First-principles data

amorphous InGaZnO4, Zn atom (bonded to 4 O; 3.69 Å from the defect) at an O vacancy (charge +2; the missing O was bonded to 1 In, 1 Ga and 1 Zn; nearest metals In at 2.1 Å, Zn at 2.2 Å, Ga at 2.4 Å, Zn at 2.9 Å and Zn at 3.0 Å) / r2SCAN (remark: such values missed their lab check; a learned potential made the glass; the sign means little, as η is near 1) / quadrupole coupling C_Q of ⁶⁷Zn 10.6 MHz / field-gradient asymmetry η 0.93